Crystal; Symmetry; Method; Result
CuMnHfS4; Imma; r2SCAN; "mean phonon frequency (Cu) 127 cm-1; mean phonon frequency (Mn) 171 cm-1; mean phonon frequency (Hf) 101 cm-1; mean phonon frequency (S) 251 cm-1"
Ag2F5; P-1; r2SCAN; "highest phonon frequency 602 cm-1; highest longitudinal phonon frequency at gamma 602 cm-1; mean phonon frequency 244 cm-1; Debye temperature of the mean phonon frequency 467 K; widest phonon gap 34 cm-1; zero point energy 45.3 meV/atom"